DFT results

| Crystal | Space group | Functional | Energy of mixing ΔE_mix (reference states: In₅Al₃N₈ and In₅Ga₃N₈, both in space group Cm) [meV per atom] |
|---|---|---|---|
| ordered In₀.₆₂₅Al₀.₁₂₅Ga₀.₂₅N | Cm, monoclinic | HISS | 1.392 |